| formula | symmetry | method | remark | electron effective mass [m_e] |
|---|---|---|---|---|
| CGa$_{4}$Cl$_{6}$O | R3m, No. 160 | HSE06+D3(BJ) | - | 0.99 |
| KCd$_{2}$InTe$_{3}$Se | Cm, No. 8 | DFT (PBEsol) | - | 0.10 |
| Cs4OCl2 | I4/mmm | N12 | - | 0.46 |
| GaAlSe2 | Pnma | TASK | - | 0.47 |
| Lu$_{3}$Y$_{2}$GaN$_{6}$ | P$\bar{6}$m2, No. 187 | r2SCAN meta-GGA | doubtful | 0.36 |
| Sr$_{2}$AuO$_{2}$Br | R$\bar{3}$m, No. 166 | r2SCAN meta-GGA | - | 0.63 |
| ordered Rb$_{0.6}$Li$_{0.4}$I | Immm, No. 71 | r²SCAN+D3(BJ) | - | 0.32 |
| ZrRuTe | F$\bar{4}$3m, No. 216 | HSE06 hybrid DFT | - | 0.66 |